Calculations on ordered Hf0.5Zr0.5Zn (space group P4/mmm, tetragonal) with r²SCAN yield an EFG tensor eigenvalue Vzz for Hf of 0.66 ×10²¹ V/m², a (Vxx − Vyy)/Vzz at the Hf site of 0.00, an absolute value of the nuclear quadrupole coupling constant of hafnium of 53.6 MHz, a highest pure quadrupole resonance frequency of hafnium of 11.5 MHz, an EFG tensor eigenvalue Vzz for Zr of -0.20 ×10²¹ V/m² and a (Vxx − Vyy)/Vzz at the Zr site of 0.00.

Calculations on KIO2Cl2 (space group Cmcm, orthorhombic) with r2SCAN+rVV10 yield an EFG tensor eigenvalue Vzz for K of 3.24 ×10²¹ V/m², a (Vxx − Vyy)/Vzz at the K site of 0.51, an absolute value of the nuclear quadrupole coupling constant of potassium of 4.72 MHz, a highest pure quadrupole resonance frequency of potassium of 2.46 MHz, an EFG tensor eigenvalue Vzz for I of -53.7 ×10²¹ V/m² and a (Vxx − Vyy)/Vzz at the I site of 0.45.

With r²SCAN, we obtain for GaCuNiCa (space group R3m, rhombohedral) an EFG tensor eigenvalue Vzz for Ca of -3.62 ×10²¹ V/m², a (Vxx − Vyy)/Vzz at the Ca site of 0.00, an absolute value of the nuclear quadrupole coupling constant of calcium of 3.57 MHz, a highest pure quadrupole resonance frequency of calcium of 0.765 MHz, an EFG tensor eigenvalue Vzz for Ni of 4.12 ×10²¹ V/m² and a (Vxx − Vyy)/Vzz at the Ni site of 0.00.

With r2SCAN+rVV10, we obtain for CsSe2 (space group C2/c, monoclinic) an EFG tensor eigenvalue Vzz for Cs of 2.48 ×10²¹ V/m², a (Vxx − Vyy)/Vzz at the Cs site of 0.27, an absolute value of the nuclear quadrupole coupling constant of cesium of 0.205 MHz, a highest pure quadrupole resonance frequency of cesium of 0.044 MHz, an EFG tensor eigenvalue Vzz for Se of 48.2 ×10²¹ V/m² and a (Vxx − Vyy)/Vzz at the Se site of 0.80.

Calculations on Cs3SnCl7 (space group P4/mbm) with r2SCAN+rVV10 yield an EFG tensor eigenvalue Vzz for Sn of -2.68 ×10²¹ V/m² and a (Vxx − Vyy)/Vzz at the Sn site of 0.37.

With r2SCAN+rVV10, we obtain for RbTlSnTe2 (space group C2/m) an EFG tensor eigenvalue Vzz for Sn of -18.5 ×10²¹ V/m² and a (Vxx − Vyy)/Vzz at the Sn site of 0.15.

With r²SCAN, we obtain for Ho2(C2O4)(HPO3)2·4H2O (space group P-1, triclinic) an EFG tensor eigenvalue Vzz for C of 3.90 ×10²¹ V/m², a (Vxx − Vyy)/Vzz at the C site of 0.32, an EFG tensor eigenvalue Vzz for P of 2.48 ×10²¹ V/m² and a (Vxx − Vyy)/Vzz at the P site of 0.89.

Calculations on Cu2Pt2Ge (space group R-3m, rhombohedral) with r²SCAN yield an EFG tensor eigenvalue Vzz for Cu of 3.98 ×10²¹ V/m², a (Vxx − Vyy)/Vzz at the Cu site of 0.00, an absolute value of the nuclear quadrupole coupling constant of copper of 21.2 MHz, a highest pure quadrupole resonance frequency of copper of 10.6 MHz, an EFG tensor eigenvalue Vzz for Ge of 7.33 ×10²¹ V/m² and a (Vxx − Vyy)/Vzz at the Ge site of 0.00.

Calculations on AlPd5Hf (space group P4/mmm, tetragonal) with r²SCAN yield an EFG tensor eigenvalue Vzz for Hf of -4.58 ×10²¹ V/m², a (Vxx − Vyy)/Vzz at the Hf site of 0.00, an absolute value of the nuclear quadrupole coupling constant of hafnium of 374 MHz, a highest pure quadrupole resonance frequency of hafnium of 80.1 MHz, an EFG tensor eigenvalue Vzz for Al of -0.30 ×10²¹ V/m² and a (Vxx − Vyy)/Vzz at the Al site of 0.00.

With r2SCAN+rVV10, we obtain for YLa2As3 (space group I4/mmm, tetragonal) an EFG tensor eigenvalue Vzz for La of 1.78 ×10²¹ V/m², a (Vxx − Vyy)/Vzz at the La site of 0.00, an absolute value of the nuclear quadrupole coupling constant of lanthanum of 8.86 MHz, a highest pure quadrupole resonance frequency of lanthanum of 1.90 MHz, an EFG tensor eigenvalue Vzz for Y of -3.14 ×10²¹ V/m² and a (Vxx − Vyy)/Vzz at the Y site of 0.00.

Calculations on Ca2SrBa3Te6 (space group C2/m, monoclinic) with r2SCAN+rVV10 yield an EFG tensor eigenvalue Vzz for Sr of 0.90 ×10²¹ V/m², a (Vxx − Vyy)/Vzz at the Sr site of 0.31, an absolute value of the nuclear quadrupole coupling constant of strontium of 6.66 MHz, a highest pure quadrupole resonance frequency of strontium of 1.10 MHz, an EFG tensor eigenvalue Vzz for Ca of 0.30 ×10²¹ V/m² and a (Vxx − Vyy)/Vzz at the Ca site of 0.05.

Calculations on NbTa14Hf (space group Cmmm, orthorhombic) with r²SCAN yield an EFG tensor eigenvalue Vzz for Hf of 3.60 ×10²¹ V/m², a (Vxx − Vyy)/Vzz at the Hf site of 0.40, an absolute value of the nuclear quadrupole coupling constant of hafnium of 293 MHz, a highest pure quadrupole resonance frequency of hafnium of 61.8 MHz, an EFG tensor eigenvalue Vzz for Nb of 1.75 ×10²¹ V/m² and a (Vxx − Vyy)/Vzz at the Nb site of 0.64.

With r²SCAN, we obtain for GaTi3N (space group P4/mbm, tetragonal) an EFG tensor eigenvalue Vzz for Ga of 4.98 ×10²¹ V/m², a (Vxx − Vyy)/Vzz at the Ga site of 0.76, an absolute value of the nuclear quadrupole coupling constant of gallium of 20.6 MHz, a highest pure quadrupole resonance frequency of gallium of 11.2 MHz, an EFG tensor eigenvalue Vzz for N of 1.92 ×10²¹ V/m² and a (Vxx − Vyy)/Vzz at the N site of 0.00.

With r²SCAN, we obtain for alpha'-Sr2SiO4 (space group Pnma, orthorhombic) an EFG tensor eigenvalue Vzz for Si of 1.18 ×10²¹ V/m² and a (Vxx − Vyy)/Vzz at the Si site of 0.86.

Calculations on NiSbBO5 (space group C2/c) with r2SCAN+U yield an EFG tensor eigenvalue Vzz for Ni of 3.88 ×10²¹ V/m², a (Vxx − Vyy)/Vzz at the Ni site of 0.35, an absolute value of the nuclear quadrupole coupling constant of nickel of 15.2 MHz, a highest pure quadrupole resonance frequency of nickel of 7.75 MHz, an EFG tensor eigenvalue Vzz for Sb of 5.51 ×10²¹ V/m² and a (Vxx − Vyy)/Vzz at the Sb site of 0.99.

Calculations on PdC10N2H8I2Cl2 (space group P-1, triclinic) with r2SCAN+rVV10 yield an EFG tensor eigenvalue Vzz for N of -4.23 ×10²¹ V/m², a (Vxx − Vyy)/Vzz at the N site of 0.06, an absolute value of the nuclear quadrupole coupling constant of nitrogen of 2.09 MHz, a highest pure quadrupole resonance frequency of nitrogen of 1.60 MHz, an EFG tensor eigenvalue Vzz for I of 116 ×10²¹ V/m² and a (Vxx − Vyy)/Vzz at the I site of 0.08.

With r²SCAN, we obtain for PtPd2MgO6 (space group Cmmm, orthorhombic) an EFG tensor eigenvalue Vzz for Mg of 2.16 ×10²¹ V/m², a (Vxx − Vyy)/Vzz at the Mg site of 0.33, an absolute value of the nuclear quadrupole coupling constant of magnesium of 10.4 MHz and a highest pure quadrupole resonance frequency of magnesium of 3.05 MHz.

Calculations on Sc8P3NSe4 (space group R-3m) with r²SCAN yield an EFG tensor eigenvalue Vzz for P of 0.47 ×10²¹ V/m², a (Vxx − Vyy)/Vzz at the P site of 0.65, an EFG tensor eigenvalue Vzz for N of 0.22 ×10²¹ V/m², a (Vxx − Vyy)/Vzz at the N site of 0.00, an absolute value of the nuclear quadrupole coupling constant of nitrogen of 0.107 MHz and a highest pure quadrupole resonance frequency of nitrogen of 0.080 MHz.

With r2SCAN+rVV10, we obtain for RbTlGa2Cl8 (space group R-3) an EFG tensor eigenvalue Vzz for Rb of 0.91 ×10²¹ V/m², a (Vxx − Vyy)/Vzz at the Rb site of 0.00, an absolute value of the nuclear quadrupole coupling constant of rubidium of 2.94 MHz, a highest pure quadrupole resonance frequency of rubidium of 1.47 MHz, an EFG tensor eigenvalue Vzz for Tl of -8.73 ×10²¹ V/m² and a (Vxx − Vyy)/Vzz at the Tl site of 0.00.

Calculations on MgLaGe (space group Pnma, orthorhombic) with r²SCAN yield an EFG tensor eigenvalue Vzz for La of 6.35 ×10²¹ V/m², a (Vxx − Vyy)/Vzz at the La site of 0.37, an absolute value of the nuclear quadrupole coupling constant of lanthanum of 31.6 MHz, a highest pure quadrupole resonance frequency of lanthanum of 6.68 MHz, an EFG tensor eigenvalue Vzz for Mg of 0.67 ×10²¹ V/m² and a (Vxx − Vyy)/Vzz at the Mg site of 0.58.

Calculations on ZrTa2 (space group Fd-3m) with r²SCAN yield an EFG tensor eigenvalue Vzz for Zr of 0.00 ×10²¹ V/m², an EFG tensor eigenvalue Vzz for Ta of 3.61 ×10²¹ V/m², a (Vxx − Vyy)/Vzz at the Ta site of 0.00, an absolute value of the nuclear quadrupole coupling constant of tantalum of 277 MHz and a highest pure quadrupole resonance frequency of tantalum of 59.3 MHz.

Calculations on SnZr4C3 (space group P63/mmc, hexagonal) with r²SCAN yield an EFG tensor eigenvalue Vzz for Sn of -31.0 ×10²¹ V/m² and a (Vxx − Vyy)/Vzz at the Sn site of 0.00.

With r²SCAN, we obtain for K2WO9P2 (space group C2/c, monoclinic) an EFG tensor eigenvalue Vzz for W of 22.2 ×10²¹ V/m² and a (Vxx − Vyy)/Vzz at the W site of 0.77.

Calculations on CeRbON (space group R3m, rhombohedral) with r²SCAN yield an EFG tensor eigenvalue Vzz for O of 0.60 ×10²¹ V/m², a (Vxx − Vyy)/Vzz at the O site of 0.00, an absolute value of the nuclear quadrupole coupling constant of oxygen of 0.372 MHz, a highest pure quadrupole resonance frequency of oxygen of 0.112 MHz, an EFG tensor eigenvalue Vzz for N of 1.52 ×10²¹ V/m² and a (Vxx − Vyy)/Vzz at the N site of 0.00.